Calculated properties

ordered TiGa0.5Al0.5 (Pmmm), +1% equibiaxial strain in (001) | PET-OMAD-S (machine-learned potential) | energy relative to the unstrained structure 1.865 meV/atom | mean biaxial stress (tension positive) 1.944 GPa
Al3CuPt (P3m1), -1% equibiaxial strain in (0001) | EAM (force field) (remark: doubtful: it relaxed to a cell whose proportions differ from the given one's by over 8%) | energy relative to the unstrained structure 1.646 meV/atom | mean biaxial stress (tension positive) -1.659 GPa
MgSnO2 (P21/m), +3.6% shear strain between [001] and [010] | PBE+D3(BJ) | energy relative to the unstrained structure 3.674 meV/atom | τ_shear 2.079 GPa
Pb2SnS2Te (Immm), -4.5% biaxial strain in the (001) plane, other dimensions held | DFT (LDA) | energy relative to the unstrained structure 49.43 meV/atom | mean biaxial stress (tension positive) -7.347 GPa
ordered SrHf0.5Ti0.5O3 (Amm2), -3% (001) biaxial strain, out-of-plane dimension fixed | SevenNet-0 (machine-learned potential) | energy relative to the unstrained structure 28.86 meV/atom | mean biaxial stress (tension positive) -12.30 GPa
TiTaCo6 (P4/mmm), +3% uniaxial strain along [100] | EAM (force field) | energy relative to the unstrained structure 3.628 meV/atom | uniaxial stress σ (positive in tension) 3.150 GPa
AuNi4Co2Fe (Pmm2), +1% equibiaxial strain in (100) | MACE-MPA-0 (machine-learned potential) | energy relative to the unstrained structure 1.694 meV/atom | mean biaxial stress (tension positive) 2.181 GPa
NbAlPbLaO6 (F-43m), -1% equibiaxial strain in (111) | PET-OMat-S (machine-learned potential) | energy relative to the unstrained structure 1.144 meV/atom | mean biaxial stress (tension positive) -2.035 GPa
Al3P2As (Imm2), +2.4% equibiaxial strain in (001) | DFT-PBE | energy relative to the unstrained structure 8.865 meV/atom | mean biaxial stress (tension positive) 2.677 GPa
GaBAs2 (R3m), +1.5% equibiaxial strain in (0001) | PET-OMAD-S (machine-learned potential) | energy relative to the unstrained structure 4.348 meV/atom | mean biaxial stress (tension positive) 2.559 GPa
pyrochlore Cd2Sb2O7, -2% equibiaxial strain in (001) | DFT-PBE (remark: doubtful) | energy relative to the unstrained structure 9.690 meV/atom
Ni2PtCoSi4 (Pm), +1.6% [100] uniaxial strain, lateral dimensions fixed | SevenNet-0 (machine-learned potential) | energy relative to the unstrained structure 2.275 meV/atom | uniaxial stress σ (positive in tension) 3.466 GPa
B2 AuLu, +1% equibiaxial strain in (001) | LAK (remark: doubtful) | energy relative to the unstrained structure 0.709 meV/atom
chalcopyrite InCuSe2 (I-42d), -1% strain applied along the [001] axis | PET-OMAD-S (machine-learned potential) | energy relative to the unstrained structure 0.256 meV/atom | uniaxial stress σ (positive in tension) -0.323 GPa
ordered Sn0.5Si0.5O2 (Pc), +2% equibiaxial strain in (001) | DFT-r2SCAN | energy relative to the unstrained structure 2.004 meV/atom | mean biaxial stress (tension positive) 1.387 GPa
CuMg2O3 (Immm), +1.6% strain applied along the [010] axis | MACE-MPA-0 (machine-learned potential) | energy relative to the unstrained structure 1.104 meV/atom | uniaxial stress σ (positive in tension) 2.228 GPa
In2GaSb3 (Imm2), +3.6% uniaxial strain along [100] | vdW-DF-cx (remark: doubtful) | energy relative to the unstrained structure 6.974 meV/atom
ordered W0.75Mo0.25S2 (Imm2), -3% strain applied along the [100] axis | DFT (LDA) | energy relative to the unstrained structure 12.83 meV/atom | uniaxial stress σ (positive in tension) -8.335 GPa
TiCs2Cl6 (Fm-3m), under +2.25% shear between [110] and [001] | DFT-PBE | energy relative to the unstrained structure 0.267 meV/atom | τ_shear 0.116 GPa
cubic AlLaO3 (Pm-3m), +0.75% equibiaxial strain in (001) | DFT-PBEsol | energy relative to the unstrained structure 1.432 meV/atom | mean biaxial stress (tension positive) 2.868 GPa
YKF4 (R-3m), -2.4% strain applied along the [11-20] axis | DFT-PBEsol | energy relative to the unstrained structure 2.722 meV/atom | uniaxial stress σ (positive in tension) -2.078 GPa
TiSnBa2O6 (P4/mmm), +2% strain applied along the [100] axis | PET-OMat-S (machine-learned potential) | energy relative to the unstrained structure 3.432 meV/atom | uniaxial stress σ (positive in tension) 3.865 GPa
orthorhombic NiTiSi (Pnma), +3% (001) biaxial strain, out-of-plane dimension fixed | CHGNet 0.3.0 (machine-learned potential) | energy relative to the unstrained structure 20.70 meV/atom | mean biaxial stress (tension positive) 8.293 GPa
Sn3HfO8 (C2/m), +2.4% equibiaxial strain in (001) | SevenNet-l3i5 (machine-learned potential) | energy relative to the unstrained structure 10.88 meV/atom | mean biaxial stress (tension positive) 5.706 GPa